Calculated properties

- Cu10SnGe (space group C2/m): DFT-PBEsol DOS within ~0.4 eV of EF 0.292 states/eV per atom
- TiNiPd2 (space group F222): LAK DOS within ~0.4 eV of EF 0.678 states/eV per atom
- vanadium molybdenum aluminum carbide (V3Mo3Al2C4) (space group No. 156): DFT-HSE06 DOS within ~0.4 eV of EF 0.464 states/eV per atom
- Zr2Zn (space group C2/m), on the lattice of Zr2Au: DFT-PBEsol DOS within ~0.4 eV of EF 0.926 states/eV per atom, largest normal-mode wavenumber at the simulation cell's Brillouin-zone center 205.4 cm^-1
- SrY2Al9 (space group R-3m), on the lattice of LaY2Al9: DFT-r2SCAN DOS within ~0.4 eV of EF 0.432 states/eV per atom
- vanadium molybdenum nitride (VMo2N3) (space group No. 155): DFT (LDA) DOS within ~0.4 eV of EF 0.495 states/eV per atom, VRH shear modulus G 237.7 GPa, Young's modulus (Voigt–Reuss–Hill average) 593.8 GPa, largest normal-mode wavenumber at the simulation cell's Brillouin-zone center 625.5 cm^-1, MoN–VN mixing energy (P-6m2 endmembers as reference) -28.03 meV/atom, VRH Poisson's ratio 0.249
- Sc-Mn-Rh compound ScMnRh2 (space group No. 123): optB86b-vdW DOS within ~0.4 eV of EF 0.522 states/eV per atom, spin polarization P close to the Fermi level 42.52 %, highest spin magnetic moment among all atomic sites 3.614 Bohr magnetons
- Ta-Pd compound Ta5Pd (space group No. 65): DFT-HSE06 DOS within ~0.4 eV of EF 0.681 states/eV per atom
- Hf2MoPd (space group Cmmm): DFT-PBEsol (remark: doubtful: it relaxed to a cell whose proportions differ from the given one's by over 8%) DOS within ~0.4 eV of EF 0.672 states/eV per atom
- Ti-Au-Ga compound TiAuGa2 (space group No. 123): HISS DOS within ~0.4 eV of EF 0.365 states/eV per atom, largest normal-mode wavenumber at the simulation cell's Brillouin-zone center 266.4 cm^-1
- diamond-structure Pb: PBEsol+D3(BJ) DOS within ~0.4 eV of EF 0.306 states/eV per atom
- Pt-Ag-Cu compound PtAgCu3 (space group No. 8): DFT-HSE06 DOS within ~0.4 eV of EF 0.268 states/eV per atom
- ordered TiS0.5Se0.5Te (space group No. 156): DFT-r2SCAN DOS within ~0.4 eV of EF 0.466 states/eV per atom
- ordered Ca4Sn0.5Ge0.5P (space group No. 139): DFT-r2SCAN DOS within ~0.4 eV of EF 0.361 states/eV per atom
- Y2AgO2 (space group Fmmm): DFT-HSE06 DOS within ~0.4 eV of EF 0.158 states/eV per atom
- nickel germanide (Ni5Ge) (space group No. 2): WC DOS within ~0.4 eV of EF 1.423 states/eV per atom, highest spin magnetic moment among all atomic sites 0.007 Bohr magnetons
- CuPtSn8 (space group C222): optB88-vdW DOS within ~0.4 eV of EF 0.424 states/eV per atom
- NbSn2PtTe8 (space group P2/m): DFT-r2SCAN DOS within ~0.4 eV of EF 0.504 states/eV per atom
- indium chromium nickel oxide (In3CrNi2O6) (space group No. 12): r2SCAN+rVV10 DOS within ~0.4 eV of EF 0.361 states/eV per atom, spin polarization P close to the Fermi level 92.47 %, highest spin magnetic moment among all atomic sites 2.287 Bohr magnetons, InCrO2–InNiO2 mixing energy (R-3m endmembers as reference) -8.719 meV/atom
- La3RuBi (space group R3m): DFT-PBEsol DOS within ~0.4 eV of EF 0.858 states/eV per atom, largest normal-mode wavenumber at the simulation cell's Brillouin-zone center 211.2 cm^-1
- ZrTi3P2Se4 (space group Pm): rVV10 DOS within ~0.4 eV of EF 0.423 states/eV per atom, VRH shear modulus G 30.11 GPa, Young's modulus (Voigt–Reuss–Hill average) 75.88 GPa, largest normal-mode wavenumber at the simulation cell's Brillouin-zone center 373.7 cm^-1, Ti2PSe2–Zr2PSe2 mixing energy (R-3m endmembers as reference) 15.01 meV/atom, VRH Poisson's ratio 0.260
- Ba4NiPt (space group P2/m): DFT-r2SCAN DOS within ~0.4 eV of EF 0.637 states/eV per atom, largest normal-mode wavenumber at the simulation cell's Brillouin-zone center 106.9 cm^-1, Ba2Pt–Ba2Ni mixing energy (R-3m endmembers as reference) 3.161 meV/atom
- Cr-Ir compound CrIr3 (space group No. 10): DFT (LDA) (remark: not the ground state) DOS within ~0.4 eV of EF 1.076 states/eV per atom, highest spin magnetic moment among all atomic sites 0.850 Bohr magnetons
- Ti2AsS2 (space group C2/m): rVV10 DOS within ~0.4 eV of EF 0.875 states/eV per atom, largest normal-mode wavenumber at the simulation cell's Brillouin-zone center 340.0 cm^-1